Simulation summary

crystal  case  functional  remark  result
thermal ALD of Co on Co(0001) from CoH(PF3)4, then NH3  doses: 10 Pa for 2 s then 100 Pa for 10 s, with 5 s purges  a mean-field microkinetic model on r²SCAN+rVV10//rev-vdW-DF2 (worse than guessing on published processes)  this model missed its lab check; unlimited, CVD-like growth from an endless supply of gas, with solid Co2P favoured; not yet steady  net Co GPC at 300 °C 0.66 atoms/nm²; net Co GPC at 400 °C 0.85 atoms/nm²
thermal ALD of CoSi2 on Co/Si-terminated CoSi2(110) from Co(CO)3(NO), then Si2H6  doses: 10 Pa for 2 s then 100 Pa for 10 s, with 5 s purges  a mean-field microkinetic model on optB88-vdW//rev-vdW-DF2 (worse than guessing on published processes)  this model missed its lab check; the model has no sink for the precursor's carbon, so any that stays limits growth; saturation is unsure, as dense layers rebuild the surface; no growth of CoSi2, with solid Si3N4 favoured; that may be false, as this functional puts deposition too far uphill; not yet steady  net Co GPC at 400 °C 0.024 atoms/nm²; net Si GPC at 400 °C 0.047 atoms/nm²
thermal ALD of CoSi on Co/Si-terminated CoSi(100) from Co(iPr-amd)2, then SiH2I2  doses: 10 Pa for 2 s then 100 Pa for 10 s, with 5 s purges, iPr-amd: N,N'-diisopropylacetamidinate  a mean-field microkinetic model on r²SCAN+rVV10//rev-vdW-DF2 (worse than guessing on published processes)  this model missed its lab check; growth from the precursor alone may be false; the precursor already loosens a ligand as it lands; the model has no sink for the precursor's carbon, so any that stays limits growth; some by-products' volatility is assumed; the precursor may be bound too weakly, as this method favours another spin; the slab's lower magnetic state isn't used; no growth of CoSi, with solid Si3N4 favoured; that may be false, as this functional puts deposition too far uphill  net Co GPC at 100 °C 0.043 atoms/nm²; net Si GPC at 100 °C 0.085 atoms/nm²